compound & symmetry & case & theory & remark & result \\
\hline
cubic Laves phase NbCr$_{2}$ & - & In atom occupying a Nb lattice site ($\mathrm{In_{Nb}}$), 1 out of 8 & PET-OMAD-S (machine-learned potential) & - & energy of substitution 0.53 eV \\
Ta$_{2}$CuAl$_{5}$ & P4/mmm & neutral Cu-site vacancy ($\mathrm{V_{Cu}}$), 32-atom cell, chemical potentials of the pure elements & HSE06 & doubtful: it includes the strain energy of another functional's geometry & formation enthalpy 1.61 eV \\
SrRhIrGe$_{2}$ & I$\bar{4}$m2 & neutral Rh-site vacancy ($\mathrm{V_{Rh}}$), supercell of 25 atoms & rev-vdW-DF2 & - & density of states N(E) averaged over approximately E$_{F}$ ± 0.4 eV 0.347 states/eV per atom \\
Ta3NbS8 & R3m & - & rev-vdW-DF2 & - & calculated band-gap energy 0.00 eV \\
InGa$_{4}$P$_{4}$As & Imm2 & Sn atom occupying a Ga lattice site ($\mathrm{Sn_{Ga}}$) (site 3 of 4), 1 out of 12 & GGA-PBEsol & - & energy of substitution 1.56 eV \\
VPdS$_{2}$ & P$\bar{6}$m2 & neutral Pd-site vacancy ($\mathrm{v_{Pd}}$), supercell of 36 atoms & PBEsol+DMFT & - & largest screened d-shell local moment in the paramagnetic phase 0.379 μ_B; largest instantaneous d-shell moment m$_{inst}$ 1.824 μ_B \\
InGa5AlSb7 & Cm & neutral Al interstitial, 42-atom cell, from the pure elements & r2SCAN+SOC & doubtful: it includes the strain energy of another functional's geometry & formation enthalpy 1.88 eV \\
PbBiO$_{2}$F & P2$_{1}$/m & Sn atom occupying a Pb lattice site ($\mathrm{Sn_{Pb}}$), 1 out of 6 & HSE06 & - & calculated max. energy gap near E$_{F}$ 2.844 eV; calculated energy separation between the highest filled and lowest empty states 2.844 eV \\
MgZnGa$_{4}$O$_{8}$ & C2/m & - & r²SCAN & - & length of lattice vector a 10.12 Å; unit-cell parameter b 5.920 Å; lattice parameter c 5.809 Å \\
pyrite-type palladium diselenide & - & Mn atom occupying a Pd lattice site ($\mathrm{Mn_{Pd}}$), 1 out of 8 & PET-OMat-S (machine-learned potential) & - & energy of substitution -0.34 eV \\
Sc$_{5}$GeTe$_{5}$ & P$\bar{1}$ & Se atom occupying a Te lattice site ($\mathrm{Se_{Te}}$) (site 3 of 3), 1 out of 15 & HSEsol & - & density of states N(E) averaged over approximately E$_{F}$ ± 0.4 eV 0.245 states/eV per atom \\
MgZn$_{4}$Se$_{4}$Te(010) surface & Cm & film thickness 8.2 Å & PET-OMAD-S (machine-learned potential) & - & surface energy per unit area 0.37 J/m^2 \\
Cs$_{2}$Zn$_{2}$STe$_{2}$ & C2/m & - & HSE06 & - & calculated band-gap energy 2.34 eV \\
ZrSnS3Se & Pmn21 & sheet, 1 layer & r2SCAN+D3(BJ) & doubtful & electron affinity (EA) 6.18 eV \\
VMoSi & - & (10$\bar{1}$0) thin film, slab thickness of about 12 Å, indexed in the ordered cell, V atoms nearest the surface replaced with Zr & GGA-PBEsol & - & average distance from each atom to its closest neighbor 2.463 Å; thickness between the outermost atoms 9.938 Å; substituent–host nearest-neighbor distance in the film 2.594 Å \\
Cs$_{2}$Ga$_{3}$(101) surface & I4/mmm & film thickness 5.8 Å & WC & - & VBM depth below vacuum 1.54 eV \\